Computed values

HISS predicts that an O vacancy near the SiO2/Si0.75Ge0.25(001) interface, with Si0.75Ge0.25 strained to Si (a-SiO2 side of interface 1, d = 1.8 Å) (remark: one site in one model; shallow levels aren't counted) has a charge state with the lowest formation energy at every Fermi level in the Si0.75Ge0.25 gap of 0.00 e.
HISS predicts that a Si dangling bond (backed by two Si and one Ge) with P in place of the Si near the interface of HfO2/SiO2 on Si0.75Ge0.25(001) strained to Si (0.5 Å into the Si0.75Ge0.25 from interface 1, the upper (001) face of Si0.75Ge0.25 against SiO2) (remark: one site in one model; shallow levels aren't counted) has a charge state with the lowest formation energy at every Fermi level in the Si0.75Ge0.25 gap of 0.00 e.